Simulation summary

Calculations on Zr2CSn (space group R-3m) with DFT (r2SCAN) yield a resistivity from phonons at 300 K (in the basal plane) of 20.06 μΩ cm, a resistivity from phonons at 300 K (along c) of 62.33 μΩ cm, an electron-phonon coupling constant λ of 0.551 and an electrons' mean free path at 300 K of 5.296 nm.

Calculations on Zr4B2TeSe (space group P-6m2) (on the lattice of Zr4C2TeSe) with DFT (r2SCAN) yield a resistivity from phonons at 300 K (in the basal plane) of 27.27 μΩ cm, a resistivity from phonons at 300 K (along c) of 79.83 μΩ cm, an electron-phonon coupling constant λ of 0.465 and an electrons' mean free path at 300 K of 4.626 nm.

With DFT-PBEsol, we obtain for Rh₃Zn (space group P6₃/mmc) a resistivity from phonons at 300 K (in the basal plane) of 29.29 μΩ cm, a resistivity from phonons at 300 K (along c) of 61.16 μΩ cm, an electron-phonon coupling constant λ of 0.571 and an electrons' mean free path at 300 K of 3.407 nm.

Calculations on Au6In (space group P4/mmm) with DFT (r2SCAN) yield a resistivity from phonons at 300 K (in the basal plane) of 14.43 μΩ cm, a resistivity from phonons at 300 K (along c) of 14.45 μΩ cm, an electron-phonon coupling constant λ of 0.503 and an electrons' mean free path at 300 K of 9.581 nm.

With DFT (r2SCAN), we obtain for HfTi₂MoN₄ (space group P3m1) (remark: doubtful) a resistivity from phonons at 300 K (in the basal plane) of 106.7 μΩ cm, a resistivity from phonons at 300 K (along c) of 103.9 μΩ cm, an electron-phonon coupling constant λ of 1.112 and an electrons' mean free path at 300 K of 1.355 nm.

In the lab, V2CGe (P63/mmc) at ambient pressure shows a resistivity of 36 μΩ cm (300 K). Calculations on V₂CGe (space group P6₃/mmc) (at 3 GPa) with DFT-PBEsol yield a resistivity from phonons at 300 K (in the basal plane) of 19.91 μΩ cm, a resistivity from phonons at 300 K (along c) of 27.15 μΩ cm, an electron-phonon coupling constant λ of 0.441 and an electrons' mean free path at 300 K of 5.073 nm.

With DFT (r2SCAN), we obtain for Mg₂AuAg (space group I-4m2) a resistivity from phonons at 300 K (in the basal plane) of 4.795 μΩ cm, a resistivity from phonons at 300 K (along c) of 8.845 μΩ cm, an electron-phonon coupling constant λ of 0.203 and an electrons' mean free path at 300 K of 26.28 nm.

Calculations on SrMgAu₂Ge₂ (space group P-3m1) with DFT (r2SCAN) yield a resistivity from phonons at 300 K (in the basal plane) of 34.51 μΩ cm, a resistivity from phonons at 300 K (along c) of 81.69 μΩ cm, an electron-phonon coupling constant λ of 0.998 and an electrons' mean free path at 300 K of 5.111 nm.

With DFT (r2SCAN), we obtain for Zr4SbC2As (space group P-6m2) a resistivity from phonons at 300 K (in the basal plane) of 63.09 μΩ cm, a resistivity from phonons at 300 K (along c) of 243.8 μΩ cm, an electron-phonon coupling constant λ of 0.997 and an electrons' mean free path at 300 K of 2.293 nm.

With DFT (r2SCAN), we obtain for MgScHf₂N (space group P4/mmm) a resistivity from phonons at 300 K (in the basal plane) of 27.66 μΩ cm, a resistivity from phonons at 300 K (along c) of 20.86 μΩ cm, an electron-phonon coupling constant λ of 0.353 and an electrons' mean free path at 300 K of 6.368 nm.

With DFT-PBEsol, we obtain for CaYSb (space group P4/nmm) (remark: doubtful) a resistivity from phonons at 300 K (in the basal plane) of 118.5 μΩ cm, a resistivity from phonons at 300 K (along c) of 212.2 μΩ cm, an electron-phonon coupling constant λ of 1.026 and an electrons' mean free path at 300 K of 4.794 nm.

Calculations on Hf4InGaC2 (space group P-6m2) with DFT (r2SCAN) yield a resistivity from phonons at 300 K (in the basal plane) of 11.23 μΩ cm, a resistivity from phonons at 300 K (along c) of 83.02 μΩ cm, an electron-phonon coupling constant λ of 0.220 and an electrons' mean free path at 300 K of 12.36 nm.

With DFT-PBEsol, we obtain for Ti₃Nb₂Pd (space group P4/mmm) (remark: doubtful) a resistivity from phonons at 300 K (in the basal plane) of 57.87 μΩ cm, a resistivity from phonons at 300 K (along c) of 197.2 μΩ cm, an electron-phonon coupling constant λ of 1.548 and an electrons' mean free path at 300 K of 1.133 nm.

Calculations on HfTiCSb (space group P-6m2) (on the lattice of HfZrCSb) with DFT (r2SCAN) yield a resistivity from phonons at 300 K (in the basal plane) of 37.03 μΩ cm, a resistivity from phonons at 300 K (along c) of 82.65 μΩ cm, an electron-phonon coupling constant λ of 0.864 and an electrons' mean free path at 300 K of 2.980 nm.

Calculations on SrScSb (space group P4/nmm) with DFT (r2SCAN) (remark: doubtful) yield a resistivity from phonons at 300 K (in the basal plane) of 113.1 μΩ cm, a resistivity from phonons at 300 K (along c) of 130.7 μΩ cm, an electron-phonon coupling constant λ of 0.328 and an electrons' mean free path at 300 K of 4.394 nm.

With DFT (r2SCAN), we obtain for Sr₂MgCu (space group P4mm) (remark: doubtful) a resistivity from phonons at 300 K (in the basal plane) of 26.39 μΩ cm, a resistivity from phonons at 300 K (along c) of 20.79 μΩ cm, an electron-phonon coupling constant λ of 0.311 and an electrons' mean free path at 300 K of 9.244 nm.